Computed values

Compound, Space group, System, Theory, Remark, Average outward displacement of the defect's nearest neighbors [Å], Largest displacement magnitude among host-lattice atoms [Å]
In3Sn, Pm-3m, "neutral In vacancy, 32-atom cell", r2SCAN, -, -0.101, 0.157
V2FePt6, "P-62m, no. 189", "neutral antisite Pt on the vanadium sublattice, 27-atom cell", PBEsol, not the ground state, 0.048, 0.075
Nb3VN4, "P3m1, no. 156", "neutral Nb vacancy defect (site 3 of 3), 32-atom cell", r2SCAN, -, -0.001, 0.149
CsRbAg2HfSe4, "P2, no. 3", "neutral Ag vacancy defect (site 2 of 2), 36-atom cell", r2SCAN, -, 0.029, 0.118
NbV2, "Fd-3m, no. 227", "neutral Nb vacancy defect, 24-atom cell", r2SCAN, -, 0.052, 0.067
YScN2, "R-3m, no. 166", "neutral N vacancy defect, 28-atom cell", r2SCAN, -, 0.091, 0.123
V3Ir4Al8, "Pm-3m, no. 221", "neutral Ir vacancy defect (14-fold site), 30-atom cell", r2SCAN, "doubtful: the run may have ended in a false, metastable or unconverged electronic or spin state", -0.075, 0.869
ZrTa3C4, I4/mmm, "neutral C vacancy (next to 5 Ta and 1 Zr), 40-atom cell", r2SCAN, -, 0.110, 0.123
WSn3S4Se4, "R3m, no. 160", "neutral Sn vacancy defect, 48-atom cell", r2SCAN, -, 0.077, 0.319
La2Cu3GaGe4, P-4m2, "neutral Cu-on-Ge antisite (site 1 of 3), 30-atom cell", r2SCAN, -, 0.016, 0.131
ordered BeHg0.5Zn1.5Te3, "Cm, no. 8", "neutral Te vacancy defect (site 1 of 6), 36-atom cell", r2SCAN, -, -0.045, 0.870
Ba2ZrRuO6, "Fm-3m, no. 225", "neutral O vacancy defect, 30-atom cell", r2SCAN, -, 0.037, 0.137
SrRu2GeAs, "I4mm, no. 107", "neutral As vacancy defect, 25-atom cell", r2SCAN, -, -0.163, 0.575
NbPd14Al, P4/mmm, "neutral Pd vacancy (site 4 of 5), 32-atom cell", r2SCAN, -, -0.059, 0.095
NiPS, "Pca2_1, no. 29", "neutral antisite S on the P sublattice, 24-atom cell", r2SCAN, -, 0.017, 0.032
Mg5AgZn2, "Fmmm, no. 69", "neutral Ag vacancy defect, 32-atom cell", r2SCAN, -, 0.012, 0.053